Compound  Symmetry  Method  Result
Sc₃SbSe₂  #15  DFT (r2SCAN)  density 5.20 g/cm³; energy above competing phases 42 meV/atom; cohesive energy 4.85 eV/atom; states at Fermi level 0.52 per eV per atom
Zn₄KP₃  #166  HSE06 with spin-orbit coupling where it matters, over all directions  mean electron mass 0.33 m_e
Ga₄Y₂Ba₆O₁₅(101) surface  #13  DFT (r2SCAN)  ionization energy 4.16 eV
WMnNdKO₆  #4  r2SCAN+U  energy of formation -2.67 eV/atom
Au₂SrSb₂(11-1) surface  #11  r2SCAN+rVV10  surface energy 0.64 J/m2
CaLiN  #62  perturbation theory (r2SCAN)  electronic permittivity, as AMSET was given it 5.3
K₂SnO₃ (potassium stannate)  #62  r2SCAN+rVV10  lattice thermal conductivity in its best direction at 300 K by the Boltzmann equation in r2SCAN 2.48 W/(m K)
Ta₄BTe₈(100) surface  #55  r2SCAN+rVV10  surface energy 0.44 J/m2